Calculated properties

Crystal & Space group & Functional & Remark & Mixing energy relative to CdV₂O₆ and CdNb₂O₆ in the Amm2 structure [meV atom⁻¹] \\
\hline
cadmium niobium vanadium oxide (CdNbVO₆) & Amm2, No. 38 & PBEsol & doubtful: the cell and its end members may not have kept one structure & -0.877 \\